Simulation summary

Task: estimate the DFT-r2SCAN result for SrO (P4/nmm).
Answer: calculated energy gap 3.9 eV
As measured, SrO (phase not stated) has a band gap of 5.7 eV (indirect, approximate).